Simulation summary

compound & space group & functional & result \\
\hline
tetragonal ZnRh₄La₂Si₃ & P-4m2, No. 115 & r²SCAN & Im ε_inter at ħω = 0.5 eV 64; Im ε_inter at ħω = 0.75 eV 48; Im ε_inter at ħω = 1 eV 40; Im ε_inter at ħω = 1.25 eV 26; Im ε_inter at ħω = 1.5 eV 23; Im ε_inter at ħω = 2 eV 16 \\
tetragonal TiZr₂As₂ & P4/mbm, No. 127 & r²SCAN & Im ε_inter at ħω = 3 eV 16; Im ε_inter at ħω = 5 eV 11 \\
orthorhombic MoTi & Pmmn, No. 59 & r²SCAN & Im ε_inter at ħω = 3 eV 20; Im ε_inter at ħω = 5 eV 13 \\
orthorhombic PbSr & Cmcm, No. 63 & r²SCAN & Im ε_inter at ħω = 0.5 eV 6.8; Im ε_inter at ħω = 0.75 eV 4.8; Im ε_inter at ħω = 1 eV 5.0; Im ε_inter at ħω = 1.25 eV 6.4; Im ε_inter at ħω = 1.5 eV 9.0; Im ε_inter at ħω = 2 eV 23 \\
tetragonal CoLaP & I4₁md, No. 109 & r²SCAN & Im ε_inter at ħω = 3 eV 11; Im ε_inter at ħω = 5 eV 8.9 \\
monoclinic InZn₃Ca₂ & Cm, No. 8 & r²SCAN & Im ε_inter at ħω = 0.5 eV 52; Im ε_inter at ħω = 0.75 eV 43; Im ε_inter at ħω = 1 eV 43; Im ε_inter at ħω = 1.25 eV 28; Im ε_inter at ħω = 1.5 eV 28; Im ε_inter at ħω = 2 eV 22 \\
tetragonal Au₆CaGe₂ & P4/mmm, No. 123 & r²SCAN & Im ε_inter at ħω = 0.5 eV 37; Im ε_inter at ħω = 0.75 eV 34; Im ε_inter at ħω = 1 eV 29; Im ε_inter at ħω = 1.25 eV 28; Im ε_inter at ħω = 1.5 eV 23; Im ε_inter at ħω = 2 eV 19 \\
Ca2Cu4Ga5 & Immm & r²SCAN & Im ε_inter at ħω = 3 eV 11; Im ε_inter at ħω = 5 eV 7.1 \\
hexagonal GaAgHf & P-6m2, No. 187 & r²SCAN & Im ε_inter at ħω = 3 eV 14; Im ε_inter at ħω = 5 eV 9.9 \\
monoclinic Zn₂Ru₂Y₂C & C2/m, No. 12 & r²SCAN & Im ε_inter at ħω = 3 eV 13; Im ε_inter at ħω = 5 eV 6.6 \\
trigonal Hg₇K₂ & P-3m1, No. 164 & r²SCAN & Im ε_inter at ħω = 3 eV 15; Im ε_inter at ħω = 5 eV 2.2 \\
orthorhombic CuNi₄Fe & Pmmm, No. 47 & r²SCAN & Im ε_inter at ħω = 3 eV 12; Im ε_inter at ħω = 5 eV 5.2 \\
rhombohedral GaRuNi₂Sc₄ & R-3m, No. 166 & r²SCAN & Im ε_inter at ħω = 0.5 eV 96; Im ε_inter at ħω = 0.75 eV 52; Im ε_inter at ħω = 1 eV 24; Im ε_inter at ħω = 1.25 eV 15; Im ε_inter at ħω = 1.5 eV 9.4; Im ε_inter at ħω = 2 eV 11 \\
monoclinic Al₂RuLa₈ & C2/m, No. 12 & r²SCAN & Im ε_inter at ħω = 3 eV 13; Im ε_inter at ħω = 5 eV 5.8 \\
hexagonal SnTiScC & P6₃mc, No. 186 & r²SCAN & Im ε_inter at ħω = 3 eV 12; Im ε_inter at ħω = 5 eV 9.1 \\
monoclinic SnCo₂La₂GeC & Cm, No. 8 & r²SCAN & Im ε_inter at ħω = 3 eV 12; Im ε_inter at ħω = 5 eV 9.8 \\